Calculated properties

At the DFT (LDA) level, β1-Ni3Si shows an average band velocity magnitude at EF of 1.696 10⁵ m/s. According to DFT-r2SCAN, TaNbP2 (space group P4/mmm) (remark: doubtful) has an average band velocity magnitude at EF of 6.586 10⁵ m/s. At the DFT-r2SCAN level, AlMoNbTi (space group F-43m) (in the TiNbMoRu lattice) shows an average band velocity magnitude at EF of 2.388 10⁵ m/s, a VRH shear modulus G of 63.97 GPa, a VRH Young's modulus of 174.1 GPa, a single-crystal elastic constant C11 of 261.6 GPa, a single-crystal elastic constant C12 of 181.8 GPa and a single-crystal elastic constant C44 of 87.79 GPa. At the DFT-PBEsol level, AlMoTaTi (space group P4mm) (remark: doubtful) shows an average band velocity magnitude at EF of 2.675 10⁵ m/s and a bulk resistivity × MFP, c direction of 18.19 10⁻¹⁶ Ω m². According to DFT (LDA), nickeline (NiAs) (space group P63/mmc) (-1% biaxial strain in the (0001) plane) (remark: doubtful) has an average band velocity magnitude at EF of 5.770 10⁵ m/s. According to DFT-r2SCAN, Ga2Ni (space group P-3m1) (in the NiAl2 lattice) (remark: doubtful) has an average band velocity magnitude at EF of 6.466 10⁵ m/s. At the DFT-PBEsol level, Ag2AuSb (space group P3m1) (remark: doubtful) shows an average band velocity magnitude at EF of 10.87 10⁵ m/s. According to DFT-PBE, Ir3Si (space group Pm-3m) (in the Ni3Si lattice) (remark: doubtful) has an average band velocity magnitude at EF of 3.951 10⁵ m/s. At the PBEsol+SOC level, TaGa3 (space group I4/mmm) (+1.2% biaxial strain in the (001) plane) (remark: doubtful) shows an average band velocity magnitude at EF of 3.390 10⁵ m/s. At the DFT-PBEsol level, AgIr2Ni (space group P4/mmm) (in the NiAgCu2 lattice) (remark: doubtful) shows an average band velocity magnitude at EF of 3.359 10⁵ m/s. According to DFT-r2SCAN, CuSn3 (space group P4/mmm) (remark: doubtful) has an average band velocity magnitude at EF of 11.22 10⁵ m/s. At the DFT-r2SCAN level, L11 CuPt (+1% (0001) biaxial strain) shows an average band velocity magnitude at EF of 7.690 10⁵ m/s, a Drude plasma energy ħω_p averaged over directions of 7.006 eV, a basal-plane Drude plasma energy ħω_p of 7.854 eV, a Drude plasma energy ħω_p along the c axis of 4.886 eV, a direction-averaged ρλ of 8.438 10⁻¹⁶ Ω m² and an ab-plane ρ × λ of 6.770 10⁻¹⁶ Ω m². According to DFT-PBE, GaLi (space group Fd-3m) (-1% (001) biaxial strain) has an average band velocity magnitude at EF of 6.260 10⁵ m/s, an E_strained − E_unstrained of 0.351 meV per atom and a half-trace of the in-plane stress tensor (compression negative) of -0.491 GPa. At the DFT-PBEsol level, AuCu3-type LaPd3 (-3.6% biaxial (001) strain at constant perpendicular cell length) shows an average band velocity magnitude at EF of 7.488 10⁵ m/s, a Drude plasma energy ħω_p averaged over directions of 4.781 eV, a basal-plane Drude plasma energy ħω_p of 4.748 eV, a Drude plasma energy ħω_p along the c axis of 4.845 eV, a direction-averaged ρλ of 18.02 10⁻¹⁶ Ω m² and an ab-plane ρ × λ of 18.28 10⁻¹⁶ Ω m². At the DFT-PBEsol level, B2 AlIr (space group Pm-3m) shows an average band velocity magnitude at EF of 3.929 10⁵ m/s, a VRH shear modulus G of 100.5 GPa, a VRH Young's modulus of 265.6 GPa, a single-crystal elastic constant C11 of 331.5 GPa, a single-crystal elastic constant C12 of 208.0 GPa and a single-crystal elastic constant C44 of 139.2 GPa. According to DFT-PBEsol, CrB-type CaSi (under 2 GPa) (remark: doubtful) has an average band velocity magnitude at EF of 3.449 10⁵ m/s.